Si0.5Ge0.5(100) terminated with OH on the Si atom and H on the Ge atom of every dimer, on alternate sides of the row, reaction Ge-H* + MoOCl4 → Ge-Cl* + MoHOCl3, 1.22 nm² supercell, gas pressure 10 Pa by transition-state theory on optB88-vdW//r²SCAN+rVV10 (remark: r2SCAN+rVV10 missed its lab check on sticking probabilities; an electron probably moves on adsorption; one random arrangement of the alloy; with estimated vibrations) → log10 of net reaction events per site per second at 150 °C, disregarding competing reactions 0.3, log10 of net reaction events per site per second at 250 °C, disregarding competing reactions 2.6, log10 of net reaction events per site per second at 350 °C, disregarding competing reactions 3.8, log10 of net reaction events per site per second at 450 °C, disregarding competing reactions 3.9
a-Si3N4 with 4.3 NH2/nm² and 4.3 NH/nm², reaction [C9H21NO3Si]H* + Hf(NMe2)4 → [C9H21NO3Si]Hf(NMe2)3* + HNMe2 (Hf(NMe2)4 = tetrakis(dimethylamido)hafnium) at a full inhibitor layer of (3-aminopropyl)triethoxysilane (bound by APTES → SiC9H22NO3* + H*; 1.7 per nm²), 1.16 nm² supercell, gas pressure 10 Pa by transition-state theory on ωB97M-V//r²SCAN+rVV10 (remark: not checked against measurements; an unconfirmed saddle; its edge-sharing tetrahedra may be unusually reactive; one patch of a glass that a learned potential made; the reference layer relaxed to a lower form; the separated products may be too high; the slab has a lower form; with estimated vibrations) → log10 of net reaction events per site per second at 150 °C, disregarding competing reactions -3.5, log10 of net reaction events per site per second at 250 °C, disregarding competing reactions -4.3, log10 of net reaction events per site per second at 350 °C, disregarding competing reactions -4.9
OH-terminated amorphous HfO2 (6.7 OH nm⁻²), reaction HfCl4 → HfCl3* + Cl* at a full inhibitor layer of dichlorodimethylsilane (bound by SiMe2Cl2 + H* → SiC2H6Cl* + HCl; 3.3 per nm²), less one molecule per cell,, A = 1.19 nm² per cell by r²SCAN+rVV10 (remark: not checked against measurements; an unconfirmed saddle; one patch of a glass that a learned potential made) → transition-state energy relative to the separated reactants -0.17 eV, activation energy from the adsorbed state 1.05 eV, change in transition-state energy due to the inhibitor (inhibited − uninhibited, most favorable site on each) 2.10 eV
amorphous WO3 with 4.1 OH per nm² (a model of tungsten's native oxide), carrying the product of O-H* + Ru(C6H6)(chd) → O-Ru(C6H6)(chd·H)*, reaction Ru(C6H6)(chd·H)* + H2 → Ru(chd·H)(H2)* + C6H6 (with the co-reactant's H-H bond parted), 1.46 nm² cell by HSE06-D3(BJ)//r²SCAN+rVV10 (remark: not checked against measurements; a higher saddle may lie on the way; a lower path may exist; an unconfirmed saddle; one patch of a glass that a learned potential made) → activation energy from the adsorbed state 0.58 eV, transition-state energy relative to the separated reactants 0.48 eV
clean (110) surface of tungsten, reaction [C4H9S]* + Ta(NMe2)5 → NMe2* + [C4H9S]Ta(NMe2)4 (Ta(NMe2)5 = pentakis(dimethylamido)tantalum) at a full inhibitor layer of butanethiol (bound by BuSH → C4H9S* + ½ H2; 6.1 per nm²), 1.48 nm² supercell, gas pressure 10 Pa by transition-state theory on rev-vdW-DF2//r²SCAN+rVV10 (remark: not checked against measurements; a surface atom is drawn up, over an unknown barrier; an inhibitor lifts off the surface, over an unknown barrier; from a constrained structure, not a true saddle; the final products' energy is unknown; with estimated vibrations) → log10 of net reaction events per site per second at 150 °C, disregarding competing reactions -124.0, log10 of net reaction events per site per second at 250 °C, disregarding competing reactions -101.5, log10 of net reaction events per site per second at 350 °C, disregarding competing reactions -86.2
wurtzite CoO(0001) with 5.7 bridging OH per nm² (a model of cobalt's native oxide), reaction RuCpEt(CO)2 → Ru(C5H5)(CO)2* + Et* (RuCpEt(CO)2 = dicarbonyl(cyclopentadienyl)(ethyl)ruthenium), 1.40 nm² cell, gas at 10 Pa by transition-state theory on r²SCAN+rVV10 (remark: this method missed its lab check on sticking probabilities; a lower path may exist; the saddle may be that of another motion; with estimated vibrations) → log10(A / s⁻¹) for the reaction from the adsorbed state at 250 °C 11.9, log10(k/s⁻¹) from the adsorbed state at 250 °C -5.0
pristine cubic TaN(100), distorted, tetraisopropoxohafnium adsorbed, A = 1.54 nm² per cell by transition-state theory on optB88-vdW//r²SCAN+rVV10 (remark: not checked against measurements; a structure isn't fully relaxed; its electronic state is in doubt; the ideal slab's distortion is peculiar to this cell) → Arrhenius E_des for intact molecular desorption at 250 °C 4.43 eV, log10[k_des,mol (s⁻¹)] at 150 °C -29.7, log10[k_des,mol (s⁻¹)] at 250 °C -19.5, log10[k_des,mol (s⁻¹)] at 350 °C -12.7, log10[k_des,mol (s⁻¹)] at 450 °C -7.8
methylated amorphous SiO2 (a model of SiOCH), with 2.8 Si-CH3 and 1.4 OH per nm², carrying the product of O-H* + Mo(C6H6)2 → O-Mo(C6H6)(C6H6·H)*, H2 adsorbed, 1.45 nm² cell by r²SCAN+rVV10 (remark: not checked against measurements; one patch of a glass that a learned potential made; the slab may have a lower form) → molecular E_ads, negative for exothermic adsorption -0.06 eV
hydroxyl-covered hexagonal La2O3(0001) (OH coverage 10.0 nm⁻²), reaction O-H* + HfCl4 → O-HfCl3* + HCl at a full inhibitor layer of butanethiol (bound by BuSH + OH* → C4H9S* + H2O; 5.8 per nm²), A = 1.20 nm² per cell by rev-vdW-DF2//r²SCAN+rVV10 (remark: not checked against measurements; a higher saddle may lie on the way; from a constrained structure, not a true saddle; other bonds change too; the slab has a lower form; the surface has many forms, and lower ones may exist) → transition-state energy relative to the separated reactants 2.00 eV, activation energy from the adsorbed state 2.31 eV, change in transition-state energy due to the inhibitor (inhibited − uninhibited, most favorable site on each) 4.09 eV
bare Cu(111), tricarbonyl(1,3-cyclohexadiene)ruthenium adsorbed on a full inhibitor layer of 3-hexyne (bound by hexyne → C6H9* + ½ H2; 2.7 per nm²), 1.48 nm² cell by optB88-vdW//r²SCAN+rVV10 (remark: not checked against measurements) → molecular E_ads, negative for exothermic adsorption -0.65 eV
O-Mo(PhEt)(PhEt·H)*-modified a-TiO2 (4.1 OH per square nanometre), the chemisorbed product of O-H* + Mo(PhEt)2 → O-Mo(PhEt)(PhEt·H)*, H2 adsorbed, A = 1.46 nm² per cell by transition-state theory on r²SCAN+rVV10 (remark: not checked against measurements; one patch of a glass that a learned potential made; the precursor's own reaction is doubtful) → log10 A (s⁻¹), molecular desorption, 250 °C 12.2, log10[k_des,mol (s⁻¹)] at 150 °C 12.3, log10[k_des,mol (s⁻¹)] at 250 °C 12.3, log10[k_des,mol (s⁻¹)] at 350 °C 12.3, log10[k_des,mol (s⁻¹)] at 450 °C 12.3
(2×1)-reconstructed Si(100) with each dimer capped by one NH2 and one H (NH2 groups all on the same side of the row), reaction Si-H* + Ru(EtCp)2 → Si-Ru(EtCp)* + EtCpH (Ru(EtCp)2 = bis(ethylcyclopentadienyl)ruthenium) at a full inhibitor layer of butanethiol (bound by BuSH + NH2* → C4H9S* + NH3; 3.4 per nm²), 1.18 nm² supercell, gas pressure 10 Pa by transition-state theory on optB88-vdW//r²SCAN+rVV10 (remark: not checked against measurements; with estimated vibrations) → log10 of net reaction events per site per second at 150 °C, disregarding competing reactions -21.6, log10 of net reaction events per site per second at 250 °C, disregarding competing reactions -18.1, log10 of net reaction events per site per second at 350 °C, disregarding competing reactions -15.7
a-MoO3 with 4.1 OH/nm² (Mo native oxide model), reaction [C2H5O]* + MoO2Cl2 → Cl* + [C2H5O]MoO2Cl at a full inhibitor layer of ethanol (bound by EtOH + OH* → C2H5O* + H2O; 3.4 per nm²), 1.46 nm² supercell, gas pressure 10 Pa by transition-state theory on optB88-vdW//r²SCAN+rVV10 (remark: not checked against measurements; a structure isn't fully relaxed; from a constrained structure, not a true saddle; one patch of a glass that a learned potential made; with estimated vibrations) → Arrhenius activation energy of the reaction from the adsorbed state at 400 °C 0.45 eV, log10(k/s⁻¹) from the adsorbed state at 400 °C 9.9, lg(k_rev/s⁻¹), T = 400 °C 10.4, log10 γ (γ = reaction probability per collision) at 400 °C -2.1
bare (100) face of TiN, tris(cyclopentadienyl)lanthanum adsorbed on a full inhibitor layer of butanethiol (bound by BuSH → C4H9S* + ½ H2; 5.6 per nm²), A = 1.78 nm² per cell by r²SCAN+rVV10 (remark: the reference layer relaxed to a lower form) → nearest-neighbor distance from the molecule's La to inhibitor H 2.83 Å, precursor La height above the top non-hydrogen atom of the undisturbed layer 3.3 Å, Bader net charge of the adsorbate 0.00 e
(110)-oriented Mo with a (2×1) superstructure of O in threefold hollows (one O per two surface Mo atoms), reaction [C4H9S]* + MoCl5 → Cl* + [C4H9S]MoCl4 at a full inhibitor layer of butanethiol (bound by BuSH → C4H9S* + ½ H2; 5.0 per nm²), A = 1.82 nm² per cell by r²SCAN+rVV10 (remark: an unconfirmed saddle) → smaller reactive Mo-S separation at the transition state 2.92 Å, TS Mo···S distance, longer reacting contact 2.99 Å, smaller reactive Mo-Cl separation at the transition state 2.46 Å, TS Mo···Cl distance, longer reacting contact 3.20 Å
clean (0001) surface of ruthenium, reaction Ni(dmap)2 → C10H23N2NiO2* + H* (by C-H scission; Ni(dmap)2 = bis(1-dimethylamino-2-propoxo)nickel), A = 1.57 nm² per cell by r²SCAN+rVV10 (remark: this method missed its lab check on barriers; the adsorbed molecule has a nearly broken bond) → activation energy from the adsorbed state 0.50 eV
hydroxylated monoclinic ZrO2(-111) slab with 4.5 bridging OH groups per square nanometre, bearing the O-H* + MoOF4 → O-MoOF3* + HF product, reaction MoOF3* + H2 → MoHOF2* + HF, 1.33 nm² supercell, gas pressure 10 Pa by transition-state theory on r²SCAN+rVV10 (remark: not checked against measurements) → EA (Arrhenius) for volatile product desorption at 250 °C 0.40 eV, log10 of the product desorption prefactor in s⁻¹ (250 °C) 15.2, log10 of the rate coefficient for desorption of the gaseous product in s⁻¹ at 250 °C 11.4
clean (0001) surface of cobalt, reaction CoCp(CO)2 → Co(CO)2* + C5H5* (CoCp(CO)2 = dicarbonyl(cyclopentadienyl)cobalt) at a full inhibitor layer of (dimethylamino)trimethylsilane (bound by SiMe3(NMe2) → SiC5H14N* + ½ H2; 2.0 per nm²), less one molecule per cell,, 1.47 nm² supercell, gas pressure 10 Pa by transition-state theory on r²SCAN+rVV10 (remark: not checked against measurements; from a constrained structure, not a true saddle; other bonds change too; with estimated vibrations) → log10(A / s⁻¹) for the reaction from the adsorbed state at 250 °C 13.1, log10(k/s⁻¹) from the adsorbed state at 250 °C 3.4
amorphous Si2N2O with 1.7 NH2, 3.4 OH and 3.4 NH per nm², reaction N-H* + RuCp2 → N-Ru(C5H5)* + CpH (RuCp2 = bis(cyclopentadienyl)ruthenium), 1.18 nm² cell, gas at 10 Pa by transition-state theory on rev-vdW-DF2//r²SCAN+rVV10 (remark: this method missed its lab check on sticking probabilities; its edge-sharing tetrahedra may be unusually reactive; one patch of a glass that a learned potential made; the slab has a lower form; with estimated vibrations) → log10(k/s⁻¹) from the adsorbed state at 250 °C -8.1